* SrPd$_{3}$B$_{2}$ (P6/mmm, #191): DFT-PBEsol net moment 0.00 μB per atom
* Rb$_{6}$OSe$_{2}$ (P-3m1, #164): the Wannier-Mott model (on r2SCAN's masses and permittivity) binding energy of the exciton by the Wannier-Mott model 0.299 eV, radius of the exciton by the Wannier-Mott model 6.7 Å
* tetragonal KZn(SO₄)Cl (P4/n, #85): DFT-r2SCAN density 2.91 g/cm³, energy above competing phases 13 meV/atom, cohesive energy 3.99 eV/atom
* RuAsP (Pmn21): DFT-r2SCAN electronic permittivity by r2SCAN 18.57
* Nb2CS MAX phase (P63/mmc): DFT-r2SCAN spin polarisation of the current, negative for the minority spin 0.0 %, lowest plasma frequency of any direction 2.92 eV, highest plasma frequency of any direction 5.69 eV, resistivity times mean free path 11.8 10⁻¹⁶ Ω m², product of resistivity and mean free path along the best axis 9.2 10⁻¹⁶ Ω m², resistivity times mean free path, along the worst axis 27.8 10⁻¹⁶ Ω m²
* Nd$_{2}$Ti$_{3}$O$_{9}$ (C2/c, #15): DFT-r2SCAN volume 12.3 Å³ per atom
* NaAs (P2$_{1}$/c, #14): an independent-particle absorption spectrum (r2SCAN, shifted to HSE06's gap) (remark: by direct transitions alone, 0.07 eV above the indirect gap) photon energy at which absorption reaches 1 per μm 1.26 eV
* BeGeAs2 (I-42d): DFT-HSE06 volume 19.7 Å³ per atom
* RbIrSn2 (Cmcm): DFT-r2SCAN resistivity at 300 K of a square wire 8 nm wide in r2SCAN 41.0 μΩ cm
* RbNaHfF$_{6}$ (Pna2$_{1}$, #33): DFT-r2SCAN net moment 0.00 μB per atom
* Cs$_{3}$Pt$_{2}$Ge$_{2}$I (Cmcm, #63): r2SCAN+rVV10 energy of formation -0.72 eV per atom
* Li$_{3}$MnCuAs$_{2}$ (Pnma, #62): DFT-HSE06 calculated band gap 0.84 eV